{"compound": "CsKCdBr4", "space_group": "P21/m", "method": "r2SCAN+rVV10", "conduction-band density-of-states effective mass [mₑ]": 0.44, "N_C (300 K) [cm^-3]": 7.3e+18, "ΔE to next CB [eV]": 0.92, "effective mass of a hole (m*_h) [mₑ]": 1.2, "hole density-of-states effective mass [mₑ]": 3.6, "effective valence band density of states (300 K) [cm^-3]": 1.7e+20}
{"compound": "tetragonal SrBeGeO4", "space_group": "#82", "method": "r2SCAN", "conduction-band density-of-states effective mass [mₑ]": 0.46, "N_C (300 K) [cm^-3]": 7.7e+18, "ΔE to next CB [eV]": 3.05, "effective mass of a hole (m*_h) [mₑ]": 4.6, "hole density-of-states effective mass [mₑ]": 11, "effective valence band density of states (300 K) [cm^-3]": 9.6e+20}